{"formula": "TiFeRhGe", "sg": "F-43m", "xc": "MACE-MPA-0 (machine-learned potential)", "Voigt–Reuss–Hill shear modulus [GPa]": 62.61, "polycrystalline Young's modulus (Hill) [GPa]": 171.2, "elastic constant C11 [GPa]": 264.1, "elastic constant C12 [GPa]": 189.9, "elastic constant C44 [GPa]": 88.90, "Poisson's ratio (Voigt–Reuss–Hill average)": 0.367}
{"formula": "Nb2Au", "sg": "#12", "xc": "PET-OMat-S (machine-learned potential)", "Voigt–Reuss–Hill shear modulus [GPa]": 40.60, "polycrystalline Young's modulus (Hill) [GPa]": 112.1, "Poisson's ratio (Voigt–Reuss–Hill average)": 0.380, "v_L (polycrystal) [km/s]": 4.237, "transverse sound velocity v_t of the polycrystalline aggregate [km/s]": 1.863, "elastic-constant Debye temperature T_D [K]": 238.4}
{"formula": "Zn2Si", "sg": "#225", "xc": "PET-OMAD-S (machine-learned potential)", "Voigt–Reuss–Hill shear modulus [GPa]": 9.23, "polycrystalline Young's modulus (Hill) [GPa]": 26.72, "elastic constant C11 [GPa]": 93.04, "elastic constant C12 [GPa]": 82.07, "elastic constant C44 [GPa]": 13.07, "Poisson's ratio (Voigt–Reuss–Hill average)": 0.448}
{"formula": "Co6PtGe4", "sg": "P3m1", "xc": "PET-OMat-S (machine-learned potential)", "Voigt–Reuss–Hill shear modulus [GPa]": 42.01, "polycrystalline Young's modulus (Hill) [GPa]": 115.6, "elastic constant C11 [GPa]": 239.0, "elastic constant C12 [GPa]": 153.2, "elastic constant C13 [GPa]": 115.8, "elastic constant C33 [GPa]": 180.5}
{"formula": "Fe4CoPt3", "sg": "#123", "xc": "EAM (force field)", "Voigt–Reuss–Hill shear modulus [GPa]": 38.63, "polycrystalline Young's modulus (Hill) [GPa]": 107.3, "elastic constant C11 [GPa]": 295.1, "elastic constant C12 [GPa]": 149.1, "elastic constant C13 [GPa]": 186.1, "elastic constant C33 [GPa]": 163.1}
{"formula": "B2 USb", "xc": "PET-OMat-S (machine-learned potential)", "Voigt–Reuss–Hill shear modulus [GPa]": 22.29, "polycrystalline Young's modulus (Hill) [GPa]": 60.83, "relative energy (rocksalt phase = 0) [meV atom⁻¹]": -21.81, "Poisson's ratio (Voigt–Reuss–Hill average)": 0.364, "v_L (polycrystal) [km/s]": 3.008, "transverse sound velocity v_t of the polycrystalline aggregate [km/s]": 1.389}
{"formula": "Ti5Ga3", "sg": "Cmmm", "xc": "PET-OMAD-S (machine-learned potential)", "Voigt–Reuss–Hill shear modulus [GPa]": 29.10, "polycrystalline Young's modulus (Hill) [GPa]": 80.61, "Poisson's ratio (Voigt–Reuss–Hill average)": 0.385, "v_L (polycrystal) [km/s]": 5.094, "transverse sound velocity v_t of the polycrystalline aggregate [km/s]": 2.203, "elastic-constant Debye temperature T_D [K]": 297.0}
{"formula": "La2NiCd4Ge2", "sg": "#139", "xc": "MACE-MPA-0 (machine-learned potential)", "Voigt–Reuss–Hill shear modulus [GPa]": 28.47, "polycrystalline Young's modulus (Hill) [GPa]": 71.92, "elastic constant C11 [GPa]": 92.62, "elastic constant C12 [GPa]": 37.94, "elastic constant C13 [GPa]": 29.77, "elastic constant C33 [GPa]": 77.90}
{"formula": "Ba2PbS3", "sg": "#164", "xc": "DFT (PBEsol)", "Voigt–Reuss–Hill shear modulus [GPa]": 26.32, "polycrystalline Young's modulus (Hill) [GPa]": 67.32, "elastic constant C11 [GPa]": 83.52, "elastic constant C12 [GPa]": 28.36, "elastic constant C13 [GPa]": 39.86}
{"formula": "Ruddlesden-Popper Ba2SnO4", "xc": "PET-OMAD-S (machine-learned potential)", "Voigt–Reuss–Hill shear modulus [GPa]": 51.92, "polycrystalline Young's modulus (Hill) [GPa]": 133.5, "elastic constant C11 [GPa]": 187.4, "elastic constant C12 [GPa]": 49.92, "elastic constant C13 [GPa]": 67.31, "elastic constant C33 [GPa]": 193.4}
{"formula": "Ba2CdBi2", "sg": "#36", "xc": "PET-OMat-S (machine-learned potential)", "Voigt–Reuss–Hill shear modulus [GPa]": 12.60, "polycrystalline Young's modulus (Hill) [GPa]": 32.23, "Poisson's ratio (Voigt–Reuss–Hill average)": 0.279, "v_L (polycrystal) [km/s]": 2.523, "transverse sound velocity v_t of the polycrystalline aggregate [km/s]": 1.396, "elastic-constant Debye temperature T_D [K]": 133.9}
{"formula": "ordered Al0.2Sc0.8N", "sg": "#87", "xc": "PET-MAD-S 1.6 (machine-learned potential)", "Voigt–Reuss–Hill shear modulus [GPa]": 166.0, "polycrystalline Young's modulus (Hill) [GPa]": 393.4, "elastic constant C11 [GPa]": 420.7, "elastic constant C12 [GPa]": 109.4, "elastic constant C13 [GPa]": 104.1, "elastic constant C33 [GPa]": 400.0}
{"formula": "Rb2AsSiH", "sg": "P21/m", "xc": "PET-MAD-S 1.6 (machine-learned potential)", "Voigt–Reuss–Hill shear modulus [GPa]": 13.35, "polycrystalline Young's modulus (Hill) [GPa]": 33.56, "Poisson's ratio (Voigt–Reuss–Hill average)": 0.257, "v_L (polycrystal) [km/s]": 3.524, "transverse sound velocity v_t of the polycrystalline aggregate [km/s]": 2.015, "elastic-constant Debye temperature T_D [K]": 220.1}
{"formula": "TaMoNiAl", "sg": "F-43m", "xc": "SevenNet-0 (machine-learned potential)", "Voigt–Reuss–Hill shear modulus [GPa]": 31.94, "polycrystalline Young's modulus (Hill) [GPa]": 90.96, "elastic constant C11 [GPa]": 222.6, "elastic constant C12 [GPa]": 187.4, "elastic constant C44 [GPa]": 47.55, "Poisson's ratio (Voigt–Reuss–Hill average)": 0.424}
{"formula": "Ru2PtAl3", "sg": "P4/mmm", "xc": "SevenNet-l3i5 (machine-learned potential)", "Voigt–Reuss–Hill shear modulus [GPa]": 58.11, "polycrystalline Young's modulus (Hill) [GPa]": 159.2, "elastic constant C11 [GPa]": 292.6, "elastic constant C12 [GPa]": 169.9, "elastic constant C13 [GPa]": 158.6, "elastic constant C33 [GPa]": 280.4}
{"formula": "Ruddlesden-Popper Ba2ZrO4", "xc": "PET-OMAD-S (machine-learned potential)", "Voigt–Reuss–Hill shear modulus [GPa]": 56.15, "polycrystalline Young's modulus (Hill) [GPa]": 144.1, "elastic constant C11 [GPa]": 217.7, "elastic constant C12 [GPa]": 53.06, "elastic constant C13 [GPa]": 66.46, "elastic constant C33 [GPa]": 187.5}
{"formula": "Cu7Sn", "sg": "#225", "xc": "SevenNet-0 (machine-learned potential)", "Voigt–Reuss–Hill shear modulus [GPa]": 29.83, "polycrystalline Young's modulus (Hill) [GPa]": 82.33, "elastic constant C11 [GPa]": 136.8, "elastic constant C12 [GPa]": 103.2, "elastic constant C44 [GPa]": 43.79, "Poisson's ratio (Voigt–Reuss–Hill average)": 0.380}
{"formula": "CaPt2AlGa", "sg": "P4/nmm", "case": "on the lattice of CaPt2AlSi", "xc": "PET-MAD-S 1.6 (machine-learned potential)", "Voigt–Reuss–Hill shear modulus [GPa]": 24.31, "polycrystalline Young's modulus (Hill) [GPa]": 68.14, "elastic constant C11 [GPa]": 147.2, "elastic constant C12 [GPa]": 75.93, "elastic constant C13 [GPa]": 123.7, "elastic constant C33 [GPa]": 171.8}
{"formula": "LaPtInO6", "sg": "#149", "xc": "MACE-MPA-0 (machine-learned potential)", "Voigt–Reuss–Hill shear modulus [GPa]": 31.88, "polycrystalline Young's modulus (Hill) [GPa]": 86.67, "elastic constant C11 [GPa]": 171.7, "elastic constant C12 [GPa]": 110.1, "elastic constant C13 [GPa]": 76.80, "elastic constant C33 [GPa]": 106.1}
{"formula": "CeMnCuGe2", "sg": "#119", "xc": "MACE-MPA-0 (machine-learned potential)", "Voigt–Reuss–Hill shear modulus [GPa]": 50.33, "polycrystalline Young's modulus (Hill) [GPa]": 126.0, "elastic constant C11 [GPa]": 139.5, "elastic constant C12 [GPa]": 49.99, "elastic constant C13 [GPa]": 61.83, "elastic constant C33 [GPa]": 137.2}
{"formula": "Rb2PdSSe", "sg": "#12", "case": "ordered C2/m structure with 50% unlike-atom pairs", "xc": "PET-MAD-S 1.6 (machine-learned potential)", "Voigt–Reuss–Hill shear modulus [GPa]": 16.96, "polycrystalline Young's modulus (Hill) [GPa]": 43.50, "frequency of the highest optical mode at Γ in the computed cell [cm^-1]": 298.8, "total-energy difference E − E(ordered Imm2) [meV atom⁻¹]": -1.303, "Poisson's ratio (Voigt–Reuss–Hill average)": 0.283, "v_L (polycrystal) [km/s]": 3.475}
{"formula": "NaAgBaCoV2O8", "sg": "#156", "xc": "PET-OMat-S (machine-learned potential)", "Voigt–Reuss–Hill shear modulus [GPa]": 16.69, "polycrystalline Young's modulus (Hill) [GPa]": 46.63, "elastic constant C11 [GPa]": 112.5, "elastic constant C12 [GPa]": 68.67, "elastic constant C13 [GPa]": 50.00, "elastic constant C33 [GPa]": 116.3}
{"formula": "Ti3Co2NiSi3", "sg": "#156", "xc": "MACE-MPA-0 (machine-learned potential)", "Voigt–Reuss–Hill shear modulus [GPa]": 46.20, "polycrystalline Young's modulus (Hill) [GPa]": 125.2, "elastic constant C11 [GPa]": 196.6, "elastic constant C12 [GPa]": 114.8, "elastic constant C13 [GPa]": 110.4, "elastic constant C33 [GPa]": 232.7}
{"formula": "ordered CaSn2Se1.5S1.5", "sg": "#10", "xc": "SevenNet-l3i5 (machine-learned potential)", "Voigt–Reuss–Hill shear modulus [GPa]": 21.55, "polycrystalline Young's modulus (Hill) [GPa]": 56.39, "Poisson's ratio (Voigt–Reuss–Hill average)": 0.308, "v_L (polycrystal) [km/s]": 4.082, "transverse sound velocity v_t of the polycrystalline aggregate [km/s]": 2.149, "elastic-constant Debye temperature T_D [K]": 240.4}